Calculated properties

r²SCAN+rVV10 predicts that amorphous Sb49Si11Te40 (remark: a learned potential made the glass) has a ρ of 5.620 g/cm^3, an E of 24.604 GPa, an average CN of 2.850, a mean bond length of 2.802 Å and a ΔEf of 0.062 eV per atom.

r2SCAN gives a-W60Zr24B16 (remark: a learned potential made the glass) a ρ of 13.624 g/cm^3, an average CN of 12.187, a mean bond length of 2.866 Å and a ΔEf of 0.146 eV per atom.

r²SCAN+rVV10 predicts that non-crystalline Ge29Ga18Te53 (remark: a learned potential made the glass) has a ρ of 5.406 g/cm^3, an E of 30.352 GPa, an average CN of 3.123, a mean bond length of 2.672 Å and a ΔEf of -0.092 eV per atom.

r2SCAN predicts that a-Fe75B18W7 (remark: a learned potential made the glass) has a ρ of 8.561 g/cm^3, an average CN of 12.23, a mean bond length of 2.507 Å and a ΔEf of 0.082 eV per atom.

r²SCAN+rVV10 gives non-crystalline Ge15Se85 (remark: a learned potential made the glass) a ρ of 4.24 g/cm^3.

a learned potential gives non-crystalline Ge34Se66 a ρ of 3.974 g/cm^3, a total atom concentration of 31.156 atoms/nm³ and a mean coordination number (MCN) of 2.688.

a learned potential predicts that non-crystalline Sb24As5Te45.4S25.6 has a ρ of 5.182 g/cm^3, a total atom concentration of 31.476 atoms/nm³ and a mean coordination number (MCN) of 2.647.

r²SCAN+rVV10 predicts that non-crystalline 60HfO2–33ZrO2–7SrO (mol%) (remark: a learned potential made the glass) has a ρ of 7.79 g/cm^3.

r²SCAN+rVV10 gives amorphous Nb62Ti23Zr15 oxide (remark: a learned potential made the glass) a ρ of 4.46 g/cm^3.

r²SCAN+rVV10 predicts that amorphous Ge26Sn10Se64 (remark: a learned potential made the glass) has a ρ of 4.50 g/cm^3.

r²SCAN+rVV10 gives amorphous Al50B45Zr5 oxide (remark: a learned potential made the glass) a ρ of 2.79 g/cm^3.

r²SCAN+rVV10 predicts that non-crystalline Ge43As17Se40 (remark: a learned potential made the glass) has a ρ of 4.72 g/cm^3.